Calculated properties

With PBEsol, we obtain for KRbNaHoF6 (P42/mmc) a calculated density of 4.111 g cm⁻³, an average nearest-neighbor distance ⟨dNN⟩ of 2.346 Å, a lattice parameter along the a axis of 6.239 Å and a c of 8.851 Å.
With r2SCAN, we obtain for SrTiO3 (strontium titanate) (I4/m) a calculated density of 4.312 g cm⁻³, an average nearest-neighbor distance ⟨dNN⟩ of 1.943 Å, a lattice parameter along the a axis of 12.30 Å, a c of 3.738 Å and a ⟨d⟩ from the Sr site to its 5 NNs of 2.500 Å. Experiment gives SrTiO3 (cubic, Pm-3m) a density of 5.116 g/cm³ (single crystal, 293 K).